First-principles data

transition-state theory on HSE06-D3(BJ)//r2SCAN+rVV10 predicts that the ligand transfer F* + GeCl4 → Cl* + GeFCl3, which hands Cl to a top Si atom (originally bonded to 3 O and 1 F) on low-cristobalite SiO2(101) with 4.9 F per nm² (periodic surface cell, 1.63 nm² in area) (remark: r2SCAN+rVV10 missed its lab check on barriers) has a log10 of the gas-surface reaction rate per open site in s⁻¹ at 1 Torr and 150 °C, gas phase as the initial state of -20.6, a log10 of the gas-surface reaction rate per open site in s⁻¹ at 1 Torr and 250 °C, gas phase as the initial state of -16.5, a log10 of the gas-surface reaction rate per open site in s⁻¹ at 1 Torr and 350 °C, gas phase as the initial state of -13.7, a log10 k_ads→TS (s⁻¹) at 150 °C, adsorbed state as reactant of -14.0, a log10 k_ads→TS (s⁻¹) at 250 °C, adsorbed state as reactant of -9.1 and a log10 k_ads→TS (s⁻¹) at 350 °C, adsorbed state as reactant of -5.8.
transition-state theory on HSE06-D3(BJ)//r2SCAN+rVV10 predicts that the reaction PH3(g) → PH2* + H* (dissociative adsorption) at the two atoms of the upper terrace's last dimer (bare Si and bare Si) on clean Si(001)-2×1 with rebonded SB steps (4.73 nm² cell) (remark: r2SCAN+rVV10 missed its lab check on barriers; a bare dimer is flat rather than buckled in some state; the steps were kept buckled, though a level form with spins is lower in some methods) has a common logarithm of the barrier-crossing frequency per free site, in s⁻¹, from the gas at 1 Torr and 800 °C of 4.7, a common logarithm of the barrier-crossing frequency per free site, in s⁻¹, from the gas at 1 Torr and 1000 °C of 4.4, a log10 k_ads→TS (k in s⁻¹) at 400 °C of 6.3, a log10 k_ads→TS (k in s⁻¹) at 600 °C of 7.7, a log10 k_ads→TS (k in s⁻¹) at 800 °C of 8.6 and a log10 k_ads→TS (k in s⁻¹) at 1000 °C of 9.2.